| compound | symmetry | system | functional | remark | ionization potential [eV] |
|---|---|---|---|---|---|
| rhombohedral MgHfAs2 (10-10) | R-3m | 5.5 Å slab | HSE06 | doubtful: the k-mesh, or the interpolation on it, may be too coarse | 4.33 |
| Pb3SnSe4 | P4/mmm | (110) surface, 15.1 Å film | PBEsol | - | 4.15 |